DFT results

HSE03 run on Ca5ZnPb3 in P63/mcm, hexagonal, (11-20)-oriented surface, slab thickness = 9.4 Å finished: workfunction = 3.42 eV
PBEsol run on RuNi4 in Immm, orthorhombic, (010)-oriented surface, slab thickness = 7.1 Å finished: workfunction = 5.10 eV